{"formula": "BaThI6", "sg": "P-31c", "xc": "DFT-HSE06", "theoretical min. direct gap [eV]": 4.24}